First-principles data

Compound  Symmetry  Case  Theory  Remark  Result
HfSiO$_{4}$  I4$_{1}$/amd  fluorine–titanium complex (F$_{O}$–Ti$_{Hf}$), charge 0, spin 1/2, about Cs symmetry, nucleus: O with 1 Si at 1.63 Å, 1 Ti at 2.20 Å and 1 Hf at 2.21 Å, 2.2 Å from the atom with the most spin  HSE06  -  isotropic ¹⁷O hyperfine coupling a 4.23 MHz; axial ¹⁷O hyperfine coupling b (A∥ = a + 2b) -0.85 MHz; quadrupole coupling eQVzz/h of ¹⁷O 3.25 MHz; field-gradient asymmetry η 0.84; net spin on the atom (in its Voronoi cell) 0.011 electrons; net s spin on the atom (in its PAW sphere) -0.001 electrons
monoclinic ZrO$_{2}$  P2$_{1}$/c  germanium–vacancy complex (Ge$_{Zr}$–V$_{O}$), charge -1, spin 1/2, on the O site with 3 Zr at a mean 2.09 Å, about C1 symmetry, nucleus: O with 1 Ge at 1.88 Å and 2 Zr at 2.05 to 2.16 Å, 1.88 Å from the atom with the most spin  HSE06  -  isotropic ¹⁷O hyperfine coupling a -18.6 MHz; axial ¹⁷O hyperfine coupling b (A∥ = a + 2b) -5.66 MHz; quadrupole coupling eQVzz/h of ¹⁷O -3.34 MHz; field-gradient asymmetry η 0.44; net spin on the atom (in its Voronoi cell) 0.036 electrons; net s spin on the atom (in its PAW sphere) 0.002 electrons
monoclinic HfO$_{2}$  -  silicon–zirconium complex (Si$_{Hf}$–Zr$_{Hf}$), charge -1, spin 1/2, about C1 symmetry, nucleus: O with 1 Si at 1.67 Å and 2 Hf at 2.10 to 2.18 Å, 1.67 Å from the atom with the most spin  DD-PBE0 on HSE06 geometries  -  isotropic ¹⁷O hyperfine coupling a -48.7 MHz; axial ¹⁷O hyperfine coupling b (A∥ = a + 2b) -9.12 MHz; quadrupole coupling eQVzz/h of ¹⁷O -2.93 MHz; net spin on the atom (in its Voronoi cell) 0.054 electrons
alpha-Al$_{2}$O$_{3}$  -  lanthanum–yttrium complex (La$_{Al}$–Y$_{Al}$), charge -1, spin 1/2, about C1 symmetry, nucleus: O with 2 Al at 1.78 to 1.93 Å, 1 Y at 2.08 Å and 1 La at 2.34 Å, 2.08 Å from the atom with the most spin  r²SCAN on HSE06 geometries  in a test radical the isotropic part was over 25% off the all-electron value  isotropic ¹⁷O hyperfine coupling a -3.23 MHz; axial ¹⁷O hyperfine coupling b (A∥ = a + 2b) -3.57 MHz